[PBEsol] CoNiRuSi6 (space group Imm2): mean distance from Ru to its 8 nearest neighbours = 2.421 Å
[LDA] Ru2CoPtSi8 (space group P2/m): mean distance from Ru to its 8 nearest neighbours = 2.417 Å